First-principles data

When an Al-on-Be substitution in trigonal BeZn$_3$Te$_4$ (P3m1) (on 1 of 4 sublattice sites) is calculated with r²SCAN, the lattice constant a is 4.287 Å, the lattice constant c is 13.93 Å, the mean distance from the doped site to its 4 nearest neighbours is 2.726 Å and the change in volume per atom is 2.079 %.